DFT results

* zircon (ZrSiO4), Ag substituting for Si, Δμi = 0 for all elements, relative to the elemental phases: HSE06 (remark: not converged with the cell's size; not checked against measurements) formation energy with Fermi level at valence band top (charge +3) 10.34 eV
* amorphous InGaZnO_x (In/Ga/Zn molar ratio 1/2/1), O atom (neighbours Ga at 1.89 Å (which has 4 O), Ga at 1.94 Å (5 O), Ga at 1.95 Å (4 O); 3.29 Å from the defect) at an O vacancy (charge +2; the missing O was bonded to 1 In and 2 Ga; nearest metals Ga at 2.1 Å, Ga at 2.3 Å, In at 3.2 Å, In at 3.4 Å and Ga at 3.5 Å), spectral broadening 1 eV, measured ZnO peak used as the energy calibration standard: r²SCAN with half a core hole (remark: such values missed their lab check; a learned potential made the glass; the structure isn't a minimum in HSE06; includes a lasting rearrangement of the glass) onset of the O K-edge absorption (where the cross-section reaches 0.25 Mb) 532.74 eV, centroid of the O K-edge absorption (over 528 to 548 eV) 539.13 eV, peak energy of the O K-edge absorption (1st of 2 peaks) 535.4 eV, peak energy of the O K-edge absorption (2nd of 2 peaks) 545.7 eV